DFT results

| compound | symmetry | method | relative total energy (P63/mmc phase taken as zero) [meV per atom] |
|---|---|---|---|
| rhombohedral C | R-3m | DFT (LDA) | 4.59 |